With HSE06 on r2SCAN geometries, we obtain for the recoil ejection of F from the surface of F-modified H-Si(111) (originally one H on each top Si, 5.2 F/nm² in place of H) (momentum imparted along the outward normal to the topmost atom, F, held to the surface by 1 F-Si bond, 1.15 nm² surface cell at 0 K) (remark: the same calculation in r2SCAN missed its lab check on differences between elements' cohesive energies) a ΔE for removal of neutral F to infinity (all atoms frozen) of 5.65 eV.